Computed values

Crystal  Space group  System  Functional  ab-plane ρ × λ [10⁻¹⁶ Ω m²]  ρλ along the c-axis [10⁻¹⁶ Ω m²]  Elastic strain energy [meV/atom]  Average of the two in-plane principal stresses (tension taken as positive) [GPa]
Cu  Fm-3m  -0.8% biaxial strain in the (001) plane  vdW-DF-cx  6.527  6.477  0.382  -0.859